hydrogenated amorphous silicon carbonitride (SiCN:H) with 39% H (modelled as Si36N22C28H54), reaction Si-H + HCl → Si-Cl + H2 of one molecule with one Si-H bond, at one 1.5 Å bond picked for a low product, with the attacked Si bonded to 1 H, 1 N and 2 C, and the leaving H to 1 Si, in the product by r2SCAN+rVV10 (remark: the glass is a bond-switching model) → internuclear distance r between the attacked silicon and the chlorine of the attacking molecule 2.10 Å
fluorosilicate glass (SiOF) with 7% F (modelled as Si36F8O68), reaction Si-F + HCl → Si-Cl + HF of one molecule with one Si-F bond, at one 1.58 Å bond picked as typical, with the attacked Si bonded to F at 1.58, O at 1.60, O at 1.60 and O at 1.62 Å, and the leaving F to 1 Si, in the product by r2SCAN+rVV10 (remark: the glass is a bond-switching model) → internuclear distance r between the attacked silicon and the chlorine of the attacking molecule 2.02 Å